Simulation summary

Compound; Method; Remark; Φ_Bn [eV]; Φ_Bp [eV]
film of PrMg(100) [Pm-3m] on Cu2ZnGeSe4(001) [I-42m]; r²SCAN+rVV10 with HSE06 band edges; "this method failed a lab check: a barrier's change between two metals on one substrate; 4f levels left out"; 0.44; 0.35